Calculated properties

An O atom (of a hydroxyl; neighbours Ga at 1.88 Å (which has 4 O), In at 2.24 Å (6 O), Zn at 2.25 Å (5 O); H at 1.001 Å; 1.0 Å from the defect) at interstitial H (charge +1; as a hydroxyl; nearest metals Ga at 2.3 Å, Ga at 2.7 Å, Zn at 2.7 Å, In at 2.8 Å and Zn at 3.0 Å) in InGaZnO4 quenched into the amorphous state at 270 K ps⁻¹ (broadened by 1 eV, energy scale aligned to the experimental peak of ZnO) was studied in r²SCAN with a full core hole (remark: such values missed their lab check; a learned potential made the glass), where its onset of the O K-edge absorption (where the cross-section reaches 0.25 Mb) equals 533.78 eV, its centroid of the O K-edge absorption (over 528 to 548 eV) equals 539.57 eV, its peak energy of the O K-edge absorption (1st of 3 peaks) equals 535.8 eV, its peak energy of the O K-edge absorption (2nd of 3 peaks) equals 538.5 eV and its peak energy of the O K-edge absorption (3rd of 3 peaks) equals 541.4 eV.